DFT results

r2SCAN run on CoNbO4 (P2/c) finished: crystal density = 5.99 g cm⁻³, E_compound − E_competing phases = 54 meV per atom, atomisation energy per atom = 5.94 eV per atom
RPBE run on NiCu12Ga3 (P63/mmc), (0001) surface, slab: large finished: RPBE ΔE_ads(*H) = -0.28 eV, E_ads of CH3 (RPBE) = 1.01 eV, RPBE adsorption energy of H relative to that of CH3 = -1.29 eV
HSE06 run on orthorhombic Li2ScO2F (Pmmn, #59) finished: theoretical E_g^dir = 6.19 eV
r2SCAN run on rhombohedral ordered SnSe0.75S1.25 (R3m, #160), Ag at an interstitial site (Ag_i) (remark: may include the filling of a band) finished: binding energy (BE) of one additional Ag atom = 0.09 eV
PBEsol run on MgZrN2 (I41/amd) finished: total magnetic moment per atom = 0.00 μ_B/atom
r2SCAN run on tetragonal Sc2Pt2SnTe (scandium platinum tin telluride) (P-4m2, #115), (1 1 2) slab (remark: on (112), next to Sc) finished: energy barrier for H2 dissociation from the molecularly adsorbed state (r²SCAN) = 0.09 eV, energy of the H2 dissociation transition state with the r2SCAN functional = -0.21 eV
r2SCAN run on hexagonal PdSn intermetallic (P63/mmc, #194), (10-10) slab finished: electron work function = 4.28 eV
r2SCAN run on AgCdAsS3 (P4322) finished: G = 16 GPa, Young's modulus E = 42 GPa
HSE06 run on tetragonal Li2MgZrO4 (lithium magnesium zirconium oxide) (I-4m2, #119) finished: enthalpy of formation = -2.81 eV per atom
r2SCAN run on monoclinic LiSrCaMg2AlN4 (P21/m, #11) finished: crystal density = 3.43 g cm⁻³, E_compound − E_competing phases = 18 meV per atom, atomisation energy per atom = 4.20 eV per atom
r2SCAN+U run on triclinic Lu2Co(SeO4)2(TeO3)2 (P-1, #2), neutral O vacancy defect (Vac_O), oxygen chemical potential at its upper limit finished: energy of formation = 1.36 eV
r2SCAN run on Hf5Re24 (I-43m) finished: enthalpy of formation = -0.29 eV per atom